First-principles data

| Formula | Space group | Case | Method | Atomic volume [Å3/atom] |
|---|---|---|---|---|
| Al2InScO6 | P-3m1 | at p = 8 GPa | DFT (PBEsol) | 10 |
| Ba3As5PN8O6 | P1 | - | hybrid DFT (HSE06) | 15 |
| BaSr4S5 | I4/mmm | - | DFT (LDA) | 27 |
| GaZn2LiSe4 | I-42m | - | PBEsol+D3(BJ) | 22 |